Calculated properties

crystal & symmetry & case & functional & result \\
\hline
rhombohedral Mg₂Hg₂Se₃Te & R3m & (112̄0)-plane biaxial strain: +2%, cell clamped out of plane & HSE06 hybrid DFT & calculated E_g^dir 0.698 eV; strain-induced change in total energy 7.412 meV atom⁻¹; mean in-plane stress (negative in compression) 1.933 GPa \\
rhombohedral LiMgH₃ & R3c & - & M08-SO & calculated E_g^dir 8.020 eV \\
InBP2 & Pmc21 & on the lattice of GaBP2 & HSE06 hybrid DFT & calculated E_g^dir 0.517 eV \\
orthorhombic B₄P₂AsSb & Amm2 & - & SCAN+rVV10 & calculated E_g^dir 0.949 eV \\